Calculated properties

chalcopyrite MgGeP₂ ((001) in-plane biaxial strain of +1%) was studied in r²SCAN, where its onset of strong absorption (10 per μm) equals 2.510 eV, its reflectance at 589 nm equals 31.00 %, its refractive index at 589 nm equals 3.512, its extinction coefficient at 589 nm equals 0.003, its refractive index at 193 nm equals 1.742 and its extinction coefficient at 193 nm equals 2.450.

Li₂Ti₃TaO₈ (P4₃32, no. 212) was studied in r²SCAN, where its volume equals 11 Å³/atom.

ScPt2Sn (Cmcm) was studied in HSE06, where its calculated band gap equals 0.0 eV.

NbSnS₂Se₂ (C2/m, no. 12) (+4.5% [010]/[001] shear strain) was studied in rVV10, where its calculated band gap equals 0.0 eV.

Within GGA-PBEsol, γ-TeO₂ (P2₁2₁2₁, no. 19) is found to have an onset of strong absorption (10 per μm) of 3.270 eV, a reflectance at 589 nm of 20.26 %, a refractive index at 589 nm of 2.637, an extinction coefficient at 589 nm of 0.000, a refractive index at 193 nm of 2.014 and an extinction coefficient at 193 nm of 1.703. Experiment gives TeO2 (paratellurite, P41212) a refractive index of 2.41 (single crystal).

Co2Pd2Cu (I4mm) was studied in LDA, where its net moment equals 0.7 μB/atom.

Ca₂CdPBi (Cmc2₁, no. 36) (uniaxial [100] strain of -0.75%) was studied in HSE06, where its volume equals 27 Å³/atom.

Zn₄AlGaO₇ (P6₃/mmc, no. 194) ((0001) in-plane biaxial strain of -1.5%) was studied in GGA-PBEsol, where its energy relative to the unstrained cell equals 5.208 meV/atom and its mean in-plane stress, positive in tension equals -4.906 GPa.

Within r²SCAN, Ca₃AsBrCl₂ (P4/mmm, no. 123) is found to have a volume of 28 Å³/atom.

Within r²SCAN, Fe₃Sn (Pm-3n, no. 223) is found to have an energy of formation of 0.1 eV/atom.

Within HSE06, Lu2Sc3Ga2N7 (I4mm) (remark: doubtful: it includes the strain energy of another functional's geometry) is found to have an energy of formation of -1.4 eV/atom.

ordered Zr₀.₅Ti₀.₅Te₂ (P2/m, no. 10) ((100) in-plane biaxial strain of +1.2%) was studied in HSE06+D3(BJ), where its calculated band gap equals 0.0 eV.